Relaxed structures from a DFT study of N on O's site near the interface of amorphous Al2O3 on amorphous InGaZn4O7

They can include metastable forms and reference structures, such as a clean host or a free molecule. Learned potentials proposed many of the starting structures, and made any amorphous part.

A periodic cell (Al52Ga11In11NO154Zn44, charge +5), relaxed in r2SCAN:
273
Lattice="11 0 0 0 11 0 0 0 25.5228" pbc="T T T"
Al 3.622 1.364 0.016
Zn 3.563 4.371 0.025
Zn 0.563 1.341 0.164
O 5.515 3.904 0.159
O 8.571 7.761 0.209
Zn 2.346 6.893 0.254
Al 10.699 4.593 0.356
Zn 10.544 7.895 0.425
Zn 5.103 8.637 0.409
Ga 6.658 0.507 0.488
O 7.015 9.738 0.62
In 7.561 5.842 0.658
O 3.208 8.797 0.769
Zn 8.617 2.343 1.367
O 3.012 5.583 1.438
O 6.028 7.207 1.484
O 3.916 1.916 1.68
O 10.419 1.576 1.818
O 6.87 1.381 2.099
O 7.742 4.006 2.054
O 0.843 7.601 2.136
In 5.686 3.203 2.216
O 10.851 4.479 2.166
In 7.747 8.469 2.162
Zn 4.469 6.498 2.383
Zn 1.373 5.721 2.552
O 8.724 6.636 2.64
Zn 2.348 8.864 2.564
Zn 10.631 10.909 2.748
Ga 3.032 0.954 2.987
O 1.639 10.674 2.985
O 9.515 9.367 3.074
Zn 0.34 2.775 3.154
O 4.869 4.868 3.377
Zn 10.448 7.643 3.505
In 8.952 4.807 3.608
O 3.771 7.884 3.619
Zn 6.296 0.536 3.745
O 6.954 9.562 3.763
O 4.361 10.932 3.766
O 2.142 2.372 3.884
O 5.381 2.429 4.297
Zn 5.2 8.956 4.399
O 1.969 5.439 4.46
O 10.199 3.363 4.74
In 3.447 3.824 4.667
Ga 8.676 10.012 4.715
O 10.3 0.183 4.831
Zn 5.767 5.733 4.845
O 0.96 8.406 4.883
Zn 1.109 10.36 4.943
O 9.912 6.366 5.118
Zn 2.618 7.278 5.074
O 7.562 4.931 5.252
O 7.67 0.505 5.368
Zn 4.227 0.509 5.62
O 6.384 7.332 5.641
In 0.374 4.851 5.731
Zn 9.396 1.636 5.885
In 6.469 3.107 5.938
Ga 8.161 6.809 5.945
O 8.889 8.705 6.077
O 2.377 0.199 6.19
O 4.777 4.508 6.187
O 4.943 9.715 6.196
In 10.84 8.038 6.599
Zn 1.307 1.651 6.695
O 1.798 3.53 6.663
Zn 6.558 10.735 6.776
O 3.264 7.632 6.875
O 5.381 1.45 6.98
O 8.12 2.629 7.16
Zn 5.296 8.046 7.2
Zn 2.809 9.554 7.348
O 0.559 6.173 7.411
O 10.624 1.456 7.587
O 8.568 6.69 7.817
O 0.842 9.326 7.843
Zn 4.602 5.084 8.004
Zn 2.269 6.804 8.29
O 6.669 9.607 8.345
Zn 4.151 1.176 8.447
Ga 1.913 3.746 8.511
Zn 6.944 2.189 8.617
Zn 9.656 2.832 8.603
O 5.593 6.705 8.633
Zn 0.015 10.862 8.673
Zn 10.181 5.654 8.8
Zn 7.165 5.509 8.93
In 8.287 8.481 8.892
O 3.801 10.279 8.92
O 5.847 3.901 8.986
O 2.659 2.175 9.076
O 3.01 5.073 9.162
O 0.291 3.929 9.352
O 8.692 4.479 9.46
O 9.312 10.116 9.694
Zn 5.613 10.308 9.804
O 5.635 1.386 9.856
O 2.614 7.599 9.997
O 8.491 1.97 10.101
O 10.587 7.013 10.127
O 1.067 0.025 10.35
Zn 5.428 7.356 10.453
Ga 5.388 3.072 10.629
O 7.478 7.505 10.618
In 2.704 9.621 10.625
Ga 8.336 0.304 10.873
Ga 1.157 7.2 11.044
In 2.281 1.662 11.057
Ga 8.449 3.598 11.182
Zn 3.411 5.181 11.184
Zn 0.393 4.377 11.263
Zn 10.654 9.767 11.263
Zn 9.119 6.747 11.443
O 4.71 8.942 11.493
O 6.766 10.486 11.526
O 6.7 3.887 11.613
O 3.897 3.256 11.748
O 3.548 0.241 11.81
O 9.654 4.904 11.915
O 4.949 6.113 11.954
O 1.163 8.757 12.005
O 0.767 2.657 12.147
O 1.673 5.706 12.081
O 9.623 0.139 12.179
Zn 7.548 8.799 12.286
O 9.434 8.427 12.432
Al 4.959 10.448 12.516
Ga 10.266 1.676 12.831
Zn 6.538 5.366 12.833
O 8.636 2.535 12.851
Zn 4.773 7.648 13.178
O 5.649 1.111 13.271
O 8.006 6.241 13.694
Zn 10.834 8.516 13.68
Zn 4.509 3.332 13.787
Zn 9.763 5.519 13.805
O 6.462 8.359 13.824
O 2.971 7.514 13.855
Al 2.031 6.034 14.001
N 6.6 1.155 14.068
Zn 1.418 2.868 14.13
O 4.224 9.928 14.141
O 2.667 4.34 14.151
O 0.224 1.398 14.341
O 0.307 6.63 14.362
O 6.974 0.02 14.506
Ga 8.07 3.119 14.54
O 6.393 4.052 14.476
Al 2.66 9.084 14.576
O 1.042 9.727 14.588
O 9.812 3.875 14.784
Al 7.582 7.482 14.913
Al 0.27 0.074 15.456
O 4.06 2.73 15.64
O 9.037 7.958 15.791
Al 4.826 9.763 15.834
O 9.626 10.5 15.884
O 7.977 1.946 15.979
Al 6.18 4.992 16.036
O 2.076 6.01 16.011
Al 8.053 0.23 16.098
Al 2.991 4.208 16.058
O 4.459 5.32 16.071
O 1.348 3.279 16.196
O 6.69 6.646 16.15
Al 0.469 6.731 16.2
Al 10.671 3.898 16.303
O 3.215 9.051 16.294
O 5.187 0.249 16.695
O 6.167 9.021 16.678
O 0.929 0.531 16.931
O 7.633 4.353 16.917
O 10.334 5.58 16.869
O 0.478 8.341 16.945
Al 9.805 9.03 16.931
Al 4.687 1.891 17.058
O 9.883 2.942 17.442
Al 3.548 6.127 17.496
Al 1.527 1.997 17.556
Al 7.994 2.683 17.639
Al 8.748 5.486 17.735
Al 2.082 8.819 17.72
Al 6.384 7.532 17.789
O 7.685 10.988 17.79
O 3.058 4.465 17.92
O 3.213 1.615 17.985
O 6.058 2.602 18.028
Al 6.056 10.334 18.116
O 5.064 6.465 18.389
O 2.53 7.264 18.423
O 7.778 6.688 18.552
O 9.534 9.463 18.633
O 2.31 10.112 18.84
O 1.053 2.897 18.985
O 5.883 8.833 19.065
O 8.682 1.931 19.175
O 9.139 4.6 19.238
Al 8.946 0.157 19.302
Al 3.362 0.465 19.33
Al 10.171 3.076 19.252
O 5.137 0.269 19.405
Al 2.487 4.085 19.57
Al 5.73 3.104 19.708
O 1.132 5.324 19.981
Al 10.023 8.511 20.05
O 6.457 4.697 20.058
Al 5.203 5.932 20.085
O 0.761 8.425 20.055
O 10.678 0.304 20.245
O 3.949 3.045 20.154
Al 2.042 6.99 20.239
Al 8.117 5.666 20.255
Al 1.2 10.166 20.413
O 9.327 7.013 20.477
O 3.558 5.575 20.557
Al 5.025 8.645 20.6
O 7.754 10.754 20.574
O 2.427 0.463 20.819
O 3.292 8.33 20.923
Al 6.15 0.37 21.001
O 10.525 3.079 21.029
O 5.995 2.123 21.154
O 5.879 7.16 21.167
Al 0.539 4.485 21.418
O 9.565 9.201 21.64
Al 10.767 1.45 21.705
O 5.286 9.969 21.685
Al 4.36 2.621 21.886
O 2.137 3.835 21.996
O 8.339 5.607 22.081
O 1.807 6.644 22.085
Al 9.033 7.347 22.209
Al 8.427 10.466 22.246
O 0.962 10.074 22.348
O 9.241 1.123 22.516
Al 3.27 5.357 22.478
Al 2.365 0.331 22.601
Al 2.939 8.086 22.709
O 4.01 1.134 22.763
O 4.719 4.118 22.801
O 6.83 0.344 22.954
O 1.089 1.628 22.959
O 10.768 4.882 22.975
O 7.623 7.999 22.999
O 4.202 6.862 23.104
Al 5.972 7.251 23.093
O 10.425 7.523 23.312
O 7.558 3.411 23.404
Al 8.956 4.615 23.366
Al 10.635 9.333 23.396
Al 5.058 10.541 23.415
Al 7.904 1.687 23.525
O 3.253 9.85 23.488
Al 0.805 6.381 23.648
Al 1.645 3.287 23.745
O 8.975 9.959 23.915
Al 6.044 4.253 23.995
O 2.294 5.118 24.075
O 5.757 8.878 24.131
O 6.517 5.921 24.231
O 1.926 7.874 24.194
Al 7.716 8.897 24.583
O 3.041 2.74 24.697
Al 2.129 9.567 25.017
O 5.052 0.413 25.095
O 0.416 3.183 25.106
O 0.31 9.553 25.11
O 9.081 4.749 25.154
O 8.019 1.483 25.252
O 0.381 6.153 25.445
O 2.191 0.321 25.52

A periodic cell (Al52Ga11In11NO154Zn44, charge +4, net moment 1 μB), relaxed in r2SCAN:
273
Lattice="11 0 0 0 11 0 0 0 25.5228" pbc="T T T"
O 2.179 0.332 0.019
Al 3.62 1.364 0.045
Zn 3.561 4.391 0.073
Zn 0.549 1.331 0.232
O 5.513 3.906 0.188
O 8.56 7.771 0.208
Al 10.691 4.582 0.403
Zn 2.28 6.956 0.38
Zn 5.092 8.653 0.387
Ga 6.636 0.509 0.508
Zn 10.519 7.901 0.471
O 6.979 9.734 0.61
In 7.562 5.835 0.683
O 3.21 8.84 0.803
Zn 8.593 2.346 1.398
O 2.994 5.596 1.477
O 6.003 7.211 1.459
O 3.929 1.909 1.7
O 10.393 1.59 1.849
O 6.85 1.387 2.111
O 7.726 4.003 2.092
O 0.855 7.622 2.136
O 10.838 4.493 2.2
In 7.722 8.464 2.159
In 5.665 3.215 2.259
Zn 4.464 6.517 2.406
Zn 1.351 5.724 2.599
O 8.701 6.629 2.597
Zn 2.361 8.905 2.616
Zn 10.639 10.915 2.762
Ga 3.023 0.98 3.018
O 9.501 9.378 3.019
O 1.632 10.701 3.008
Zn 0.314 2.793 3.195
O 4.856 4.887 3.403
Zn 10.455 7.687 3.539
In 8.922 4.844 3.65
O 3.767 7.901 3.64
O 6.929 9.565 3.739
Zn 6.282 0.538 3.755
O 4.354 10.941 3.764
O 2.137 2.423 3.862
O 5.342 2.437 4.335
O 1.935 5.486 4.486
Zn 5.192 8.97 4.452
In 3.402 3.875 4.711
Ga 8.656 10.041 4.664
O 10.282 0.197 4.808
O 10.173 3.394 4.757
Zn 5.736 5.79 4.874
O 0.927 8.434 4.881
Zn 1.096 10.394 5
O 9.884 6.375 5.099
Zn 2.592 7.318 5.098
O 7.645 0.51 5.342
O 7.529 4.993 5.278
Zn 4.27 0.617 5.601
O 6.346 7.395 5.664
In 0.33 4.905 5.765
Zn 9.396 1.665 5.857
In 6.452 3.166 5.953
Ga 8.13 6.894 5.999
O 8.901 8.72 5.952
O 2.412 0.283 6.155
O 4.763 4.554 6.191
O 4.899 9.79 6.216
O 1.809 3.614 6.623
In 10.787 8.087 6.628
Zn 1.385 1.715 6.779
Zn 6.576 10.768 6.806
O 3.293 7.654 6.863
O 5.401 1.496 7.011
O 8.111 2.628 7.117
Zn 5.354 8.148 7.279
Zn 2.93 9.611 7.276
O 0.501 6.238 7.449
O 10.635 1.539 7.522
O 0.952 9.364 7.731
O 8.569 6.864 7.849
Zn 4.635 5.211 7.984
Zn 2.241 6.901 8.264
O 6.65 9.583 8.317
Zn 4.153 1.192 8.468
Zn 9.655 2.92 8.533
Ga 1.904 3.835 8.479
Zn 0.054 10.884 8.508
Zn 6.929 2.263 8.605
O 5.495 6.82 8.71
O 2.576 2.181 8.94
Zn 10.088 5.781 8.872
O 5.856 3.979 8.956
O 3.837 10.299 8.963
O 3.002 5.16 9.067
Zn 7.154 5.678 9.077
In 8.212 8.545 9.207
O 0.289 4.007 9.327
O 8.659 4.487 9.362
O 9.495 10.158 9.527
O 5.608 1.428 9.869
Zn 5.65 10.349 9.913
O 8.483 2.046 10.036
O 2.512 7.594 10.036
O 1.013 0.059 10.206
O 10.399 7.149 10.232
Ga 5.322 3.148 10.549
Ga 8.477 0.334 10.639
O 7.427 7.117 10.555
Zn 5.457 7.505 10.555
In 2.616 9.653 10.56
In 2.099 1.732 10.944
Zn 3.342 5.404 11.032
O 7.244 10.052 11.029
Ga 8.397 3.662 11.116
Ga 1.013 7.251 11.062
Zn 0.303 4.413 11.254
Zn 10.651 9.921 11.266
O 3.746 3.406 11.492
O 6.637 3.868 11.628
O 4.628 9.112 11.613
Zn 8.978 6.971 11.746
O 9.55 4.97 11.822
O 3.062 0.253 11.962
O 1.602 5.734 12.039
O 4.912 6.164 11.964
O 1.1 8.837 11.97
O 9.563 0.3 12.138
O 0.648 2.686 12.095
O 9.362 8.658 12.643
O 5.841 0.528 12.761
Zn 6.547 5.431 12.773
Al 4.368 10.507 12.762
Zn 7.766 9.725 12.946
Ga 10.197 1.78 12.991
O 8.593 2.694 12.953
Zn 4.755 7.669 13.211
Zn 4.318 3.669 13.428
N 5.756 1.551 13.605
Zn 10.992 8.647 13.648
O 8.027 6.232 13.693
Zn 9.661 5.234 13.761
Al 1.844 6.036 13.935
O 2.959 7.413 13.887
O 4.529 1.784 14.06
Zn 1.359 2.892 14.07
O 0.127 6.718 14.135
O 6.383 8.326 14.103
Ga 7.28 2.6 14.219
O 2.679 4.357 14.184
O 0.367 1.198 14.258
O 6.144 4.099 14.429
O 4.233 9.793 14.399
O 10.633 3.833 14.494
O 7.338 10.547 14.685
O 1.272 9.555 14.837
Al 7.674 7.411 14.992
Al 2.853 8.778 14.999
Al 5.861 9.728 15.296
Al 0.455 10.988 15.499
O 7.913 1.92 15.825
O 1.666 5.96 15.846
O 9.221 7.804 15.848
Al 8.211 0.202 16.015
Al 6.104 4.938 16.029
Al 0.038 6.818 15.969
O 9.803 10.454 15.968
Al 2.728 4.549 16.111
O 4.373 5.325 16.074
O 1.533 3.195 16.231
Al 10.818 3.872 16.208
O 6.772 6.52 16.195
O 5.393 0.019 16.605
O 3.246 8.21 16.62
O 10.168 5.471 16.704
O 6.58 8.87 16.731
O 7.53 4.252 16.935
O 1.014 0.524 16.988
Al 9.83 9.011 17.006
O 0.407 8.201 17.085
O 9.924 2.918 17.308
Al 1.646 1.981 17.547
Al 8.057 2.606 17.536
Al 3.605 6.413 17.515
Al 5.008 1.341 17.643
Al 8.691 5.369 17.682
O 7.786 0.04 17.758
Al 6.477 7.429 17.83
O 2.964 4.707 17.896
Al 1.979 8.569 17.883
O 3.314 1.525 17.96
Al 6.239 10.123 18.007
O 6.168 2.539 18.139
O 5.12 6.436 18.44
O 7.843 6.608 18.589
O 2.502 7.141 18.698
O 9.498 9.429 18.69
O 2.262 9.995 18.846
O 1.126 2.912 18.939
O 8.793 1.92 19.111
O 5.89 8.781 19.087
O 5.149 0.269 19.194
Al 10.241 3.057 19.177
O 9.196 4.552 19.199
Al 8.986 0.155 19.28
Al 3.304 0.31 19.309
Al 2.497 4.176 19.505
Al 5.763 3.177 19.757
O 3.958 3.137 20.081
O 6.502 4.732 20.124
O 1.14 5.271 20.105
O 0.741 8.386 20.14
Al 10.008 8.482 20.086
Al 8.206 5.612 20.249
Al 5.218 5.944 20.155
O 10.687 0.256 20.264
Al 2.03 6.937 20.391
O 9.348 6.98 20.517
Al 1.177 10.113 20.462
Al 5.006 8.645 20.627
O 7.765 10.783 20.551
O 3.585 5.59 20.665
O 2.43 0.413 20.814
Al 6.18 0.411 20.981
O 10.578 3.009 20.983
O 3.286 8.342 21.026
O 5.904 2.121 21.143
O 5.861 7.193 21.23
Al 0.598 4.35 21.48
O 5.222 10.069 21.599
Al 10.764 1.408 21.713
O 9.54 9.179 21.664
Al 4.204 2.678 21.864
O 2.237 3.738 22.072
O 8.392 5.552 22.098
O 1.83 6.625 22.183
Al 9.04 7.3 22.245
Al 8.428 10.466 22.237
O 0.934 10.082 22.379
O 9.231 1.119 22.518
Al 2.343 0.328 22.62
Al 3.301 5.346 22.559
O 3.956 1.166 22.763
O 4.734 4.113 22.821
Al 2.963 8.074 22.798
O 6.822 0.345 22.923
O 1.068 1.619 22.981
O 10.813 4.786 23.018
O 7.635 7.955 23.037
Al 5.978 7.235 23.133
O 4.213 6.846 23.198
O 10.44 7.496 23.329
O 7.561 3.382 23.423
Al 8.975 4.568 23.401
Al 10.619 9.316 23.424
Al 5.034 10.585 23.387
Al 7.903 1.663 23.549
O 3.243 9.862 23.512
Al 0.819 6.353 23.708
Al 1.643 3.271 23.818
O 8.957 9.965 23.916
Al 6.048 4.228 24.021
O 2.284 5.098 24.123
O 5.745 8.908 24.087
O 6.538 5.894 24.245
O 1.927 7.877 24.263
Al 7.706 8.901 24.588
O 3.048 2.748 24.748
O 5.05 0.436 25.075
O 0.291 9.556 25.131
Al 2.114 9.582 25.053
O 0.42 3.168 25.17
O 9.08 4.721 25.182
O 8.015 1.46 25.272
O 0.355 6.147 25.48

A periodic cell (Al52Ga11In11NO154Zn44, charge +5), relaxed in r2SCAN:
273
Lattice="11 0 0 0 11 0 0 0 25.5228" pbc="T T T"
O 2.187 0.319 0.039
Al 3.623 1.357 0.054
Zn 3.575 4.365 0.083
Zn 0.554 1.321 0.228
O 5.521 3.887 0.188
O 8.575 7.773 0.222
Zn 2.353 6.897 0.295
Al 10.699 4.582 0.402
Zn 5.104 8.651 0.386
Ga 6.643 0.505 0.508
Zn 10.542 7.896 0.482
O 6.987 9.731 0.617
In 7.572 5.838 0.68
O 3.216 8.808 0.79
Zn 8.6 2.346 1.394
O 3.005 5.587 1.479
O 6.012 7.208 1.465
O 3.92 1.912 1.713
O 10.397 1.583 1.852
O 6.853 1.381 2.117
O 7.729 3.999 2.093
O 10.841 4.491 2.202
O 0.826 7.625 2.16
In 7.724 8.462 2.167
In 5.672 3.205 2.258
Zn 4.473 6.511 2.405
Zn 1.349 5.742 2.574
O 8.704 6.628 2.62
Zn 2.354 8.875 2.584
Zn 10.63 10.91 2.761
Ga 3.021 0.963 3.018
O 9.496 9.376 3.05
O 1.633 10.68 2.995
Zn 0.312 2.795 3.187
O 4.865 4.877 3.405
Zn 10.434 7.67 3.552
O 3.764 7.893 3.639
In 8.912 4.838 3.657
Zn 6.29 0.518 3.752
O 6.928 9.548 3.764
O 4.356 10.927 3.768
O 2.122 2.386 3.903
O 5.326 2.417 4.352
Zn 5.169 8.982 4.445
O 1.931 5.479 4.476
In 3.401 3.87 4.69
Ga 8.662 10.026 4.688
O 10.297 0.191 4.823
O 10.175 3.392 4.763
Zn 5.741 5.785 4.875
O 0.928 8.421 4.91
Zn 1.117 10.371 4.958
O 9.858 6.382 5.131
Zn 2.594 7.304 5.092
O 7.523 4.975 5.291
O 7.648 0.495 5.36
Zn 4.278 0.627 5.6
O 6.347 7.378 5.696
In 0.323 4.921 5.756
Zn 9.373 1.657 5.853
In 6.448 3.161 5.953
Ga 8.13 6.895 6.032
O 8.898 8.726 6.011
O 2.41 0.271 6.145
O 4.753 4.545 6.187
O 4.897 9.786 6.229
Zn 1.3 1.719 6.572
O 1.783 3.597 6.61
In 10.8 8.12 6.653
Zn 6.578 10.737 6.816
O 3.294 7.647 6.865
O 5.418 1.479 7.037
O 8.105 2.625 7.126
Zn 5.338 8.125 7.279
Zn 2.936 9.613 7.257
O 10.638 1.523 7.508
O 0.474 6.248 7.454
O 0.979 9.339 7.819
O 8.5 6.845 7.913
Zn 4.606 5.194 7.971
Zn 2.216 6.901 8.251
O 6.645 9.549 8.348
Zn 4.143 1.195 8.465
Zn 9.644 2.902 8.52
Ga 1.878 3.782 8.458
Zn 0.048 10.892 8.514
Zn 6.911 2.246 8.601
O 5.466 6.802 8.745
Zn 10.073 5.757 8.857
O 2.639 2.216 9.022
O 5.837 3.976 8.958
O 2.957 5.148 9.025
O 3.849 10.294 8.964
Zn 7.127 5.649 9.066
O 0.268 3.988 9.312
In 8.18 8.508 9.278
O 8.644 4.473 9.373
O 9.478 10.129 9.564
O 5.606 1.428 9.9
Zn 5.657 10.367 9.892
O 8.476 2.026 10.033
O 2.548 7.577 10.04
O 1.002 0.096 10.219
O 10.409 7.137 10.215
Zn 5.311 7.508 10.533
In 2.577 9.667 10.503
Ga 5.311 3.155 10.553
Ga 8.477 0.326 10.668
O 7.346 7.033 10.697
In 2.115 1.75 10.982
Zn 3.276 5.38 10.96
Ga 1.026 7.257 11.049
Ga 8.395 3.631 11.109
O 7.206 10.077 11.088
Zn 0.289 4.409 11.232
Zn 10.664 9.963 11.287
O 3.769 3.43 11.539
O 6.634 3.89 11.642
O 4.62 9.034 11.629
Zn 9.08 6.981 11.736
O 9.539 4.961 11.822
O 3.098 0.238 11.942
O 1.11 8.847 11.948
O 1.585 5.736 12.027
O 0.652 2.705 12.1
O 4.835 6.058 12.069
O 9.565 0.322 12.168
Zn 6.762 5.702 12.37
O 9.386 8.671 12.626
Al 4.34 10.405 12.735
O 5.744 0.635 12.784
O 8.566 2.678 12.937
Ga 10.206 1.812 13.024
Zn 7.797 9.7 12.975
Zn 4.462 4.238 13.306
Zn 4.765 7.61 13.282
Zn 0.013 8.657 13.645
N 5.652 1.542 13.674
O 8.044 6.232 13.69
Zn 9.671 5.227 13.764
Al 1.827 6.042 13.933
O 2.944 7.422 13.891
Zn 1.41 2.906 14.058
O 0.115 6.724 14.115
O 6.391 8.316 14.119
O 0.413 1.201 14.241
O 4.585 1.693 14.237
Ga 7.305 2.722 14.239
O 2.716 4.386 14.163
O 4.242 9.785 14.397
O 10.619 3.788 14.467
O 6.099 4.095 14.469
O 7.271 10.596 14.646
O 1.275 9.568 14.829
Al 7.682 7.386 14.999
Al 2.843 8.779 15.014
Al 5.857 9.709 15.324
Al 0.446 10.997 15.491
O 7.895 1.934 15.799
O 1.639 5.952 15.827
O 9.227 7.806 15.834
O 9.778 10.453 15.919
Al 8.189 0.214 15.986
Al 6.092 4.952 16.047
Al 0.02 6.822 15.961
Al 2.733 4.566 16.1
O 4.365 5.382 16.056
O 1.544 3.198 16.204
Al 10.817 3.857 16.188
O 6.774 6.527 16.209
O 5.388 0.013 16.608
O 3.244 8.218 16.628
O 10.151 5.458 16.664
O 6.624 8.886 16.741
O 7.526 4.248 16.929
O 0.98 0.532 16.989
Al 9.824 9.024 16.992
O 0.401 8.208 17.071
O 9.919 2.907 17.291
Al 1.645 1.981 17.531
Al 8.052 2.596 17.538
Al 3.62 6.424 17.522
O 7.789 0.08 17.737
Al 5.007 1.339 17.654
Al 8.694 5.36 17.676
Al 6.494 7.439 17.846
O 3.309 1.517 17.945
O 2.982 4.709 17.88
Al 1.964 8.567 17.898
Al 6.257 10.138 18.023
O 6.167 2.541 18.137
O 5.135 6.44 18.443
O 7.86 6.607 18.585
O 2.502 7.134 18.694
O 9.488 9.439 18.675
O 2.258 10.002 18.838
O 1.128 2.922 18.915
O 8.796 1.932 19.116
O 5.901 8.786 19.087
O 5.148 0.27 19.192
Al 10.25 3.058 19.172
O 9.212 4.554 19.189
Al 8.995 0.169 19.282
Al 3.302 0.313 19.309
Al 2.505 4.177 19.489
Al 5.766 3.179 19.759
O 3.958 3.135 20.073
O 6.513 4.732 20.119
O 1.152 5.264 20.1
O 0.741 8.389 20.114
Al 10.005 8.485 20.073
Al 8.221 5.607 20.248
Al 5.229 5.944 20.162
O 10.687 0.258 20.26
Al 2.036 6.93 20.389
O 9.357 6.979 20.512
Al 1.175 10.115 20.459
O 7.764 10.79 20.543
Al 5.011 8.648 20.628
O 3.595 5.59 20.663
O 2.427 0.416 20.812
Al 6.186 0.418 21.002
O 10.597 3.007 20.976
O 3.287 8.342 21.017
O 5.903 2.127 21.145
O 5.868 7.197 21.233
Al 0.613 4.348 21.479
O 5.225 10.07 21.6
Al 10.771 1.409 21.712
O 9.537 9.178 21.653
Al 4.199 2.682 21.865
O 2.249 3.736 22.082
O 8.402 5.55 22.094
O 1.832 6.618 22.178
Al 9.042 7.302 22.239
Al 8.435 10.468 22.232
O 0.936 10.077 22.372
O 9.236 1.121 22.514
Al 2.348 0.326 22.618
Al 3.311 5.348 22.561
O 3.959 1.165 22.761
O 4.74 4.115 22.822
Al 2.963 8.08 22.789
O 6.827 0.349 22.919
O 1.071 1.615 22.985
O 10.824 4.782 23.018
O 7.643 7.945 23.047
Al 5.982 7.237 23.138
O 4.214 6.854 23.2
O 10.44 7.496 23.325
O 7.57 3.383 23.425
Al 8.983 4.568 23.399
Al 10.624 9.314 23.427
Al 5.035 10.584 23.391
O 3.244 9.863 23.512
Al 7.911 1.663 23.55
Al 0.812 6.353 23.7
Al 1.647 3.267 23.823
O 8.963 9.965 23.911
Al 6.055 4.223 24.022
O 2.3 5.104 24.133
O 5.754 8.912 24.088
O 1.92 7.882 24.247
O 6.535 5.892 24.253
Al 7.72 8.898 24.593
O 3.049 2.737 24.752
O 5.054 0.434 25.082
O 0.295 9.558 25.133
Al 2.117 9.574 25.055
O 0.424 3.163 25.175
O 9.089 4.724 25.182
O 8.021 1.457 25.274
O 0.372 6.145 25.482
